formula & space group & system & theory & result \\
\hline
TaPt$_{2}$ & #63 & +4.5% shear, axes [001] and [100] & DFT-HSE06 & frequency of the lowest Γ-point optical mode (negative values denote imaginary frequencies) 49.06 cm-1 \\
AgZnAlTe$_{3}$ & #8 & - & DFT-r2SCAN & frequency of the lowest Γ-point optical mode (negative values denote imaginary frequencies) 35.26 cm-1 \\
TaRu$_{5}$Al$_{4}$ & #123 & - & DFT-HSE06 & frequency of the lowest Γ-point optical mode (negative values denote imaginary frequencies) 69.66 cm-1 \\
ordered Ge$_{0.3}$Si$_{0.7}$ & #44 & +1% [010] uniaxial strain, lateral dimensions fixed & SevenNet-l3i5 (machine-learned potential) & frequency of the lowest Γ-point optical mode (negative values denote imaginary frequencies) 74.66 cm-1 \\
ordered AlP$_{0.75}$Sb$_{0.25}$ & #38 & [100] axis strained uniaxially by -2.4% & DFT-PBEsol & frequency of the lowest Γ-point optical mode (negative values denote imaginary frequencies) 51.06 cm-1; direction-averaged lattice contribution to the thermal conductivity at 300 K 27.42 W/m·K; orientation-averaged phonon thermal conductivity at 300 K for isotopically pure material 27.72 W/m·K \\
Zr$_{3}$B$_{4}$ & #71 & - & DFT-PBEsol & frequency of the lowest Γ-point optical mode (negative values denote imaginary frequencies) 190.3 cm-1; electron-phonon coupling parameter 0.290; electron mean free path λ (300 K) 7.996 nm \\
Si$_{3}$Te$_{4}$ & #166 & - & r2SCAN+rVV10 & frequency of the lowest Γ-point optical mode (negative values denote imaginary frequencies) 37.65 cm-1 \\
L12 MnNi$_{3}$ & #221 & [001] axis strained uniaxially by -1% & DFT-HSE06 & frequency of the lowest Γ-point optical mode (negative values denote imaginary frequencies) 203.2 cm-1 \\